Simulation summary

Sc3Ni2Al3 in P-62m was studied in r2SCAN, where its bulk modulus B_0 equals 101 GPa.
Within r2SCAN, HfZr5N6 in P63/mcm is found to have a bulk modulus B_0 of 260 GPa.